Computed values

crystal	space group	system	method	remark	elastic-constant Debye temperature T_D [K]
bismuth dioxide	C2/c	-	r²SCAN	-	303.8
SrTiF6	R-3m	-	DFT-LDA	-	430.7
Lu2TaNbN4O2	Pm	-	GGA-PBEsol	-	334.4
ordered Co3Al0.5Ga0.5Si2	P6/mmm	-	GGA-PBEsol	-	603.3
PbPtO4	P2/m	-	GGA-PBEsol	-	342.7
Sr4BaS5	I4/mmm	-	r²SCAN	-	317.1
PbZnTe2	P4/mmm	-	SOGGA	-	185.7
CrPtF6	P-1	-	GGA-PBEsol	-	297.3
HfSe2	Pca21	-	GGA-PBEsol	-	248.8
Mn2FeCo	Imm2	-	GGA-PBEsol	-	523.4
RuIn2	P4/mmm	-	HSE	-	323.5
BaZnHgGa2	Imm2	-	GGA-PBEsol	-	221.3
zinc tin nitride	P21/c	-	SevenNet-0+D3(BJ) (machine-learned potential)	-	387.7
Sc4PbAsTe2	P2/m	-	GGA-PBEsol	-	291.9
Nb2NiBi	P21/m	-	r²SCAN	-	232.9
Mg3Al2Se6	R3	-	GGA-PBEsol	-	231.8
V2PdAu	P4/mmm	-	HSEsol	-	414.1
SrCaCuO2F2	Cmcm	-	GGA-PBEsol	-	468.6
Ba5Mg	C2/m	-	r²SCAN	-	112.3
BaZrN2	R-3m	-	DFT-LDA	-	505.6
KPH	P1	-	GGA-PBEsol	-	191.1
tritungsten carbide	Pnma	constrained to the Cr3C lattice	GGA-PBEsol	-	590.0
MoPt3	Pmmn	-	HSE	-	326.3
CsNa2Cl3	P-3m1	-	GGA-PBEsol	-	214.2
ordered Mg0.5Cd0.5S	Amm2	-	GGA-PBEsol	-	204.5
MnAg5Al	P4/mmm	-	SevenNet-l3i5 (machine-learned potential)	doubtful: it relaxed to a cell whose proportions differ from the given one's by over 8%	215.6
ordered Rb1.5K0.5ZnPb	Pm	-	GGA-PBEsol	-	116.2
Y4AsC2Se	P2/m	-	r²SCAN	-	390.3
BaYSe2Cl	P4/mmm	-	DFT-LDA	-	250.4
MnFe3B4	Pmm2	-	r²SCAN	doubtful	846.2
ordered Cd0.6Zn0.4Se	Imm2	-	GGA-PBEsol	-	212.0
IrCu2Al4	Cmmm	-	GGA-PBEsol	-	486.1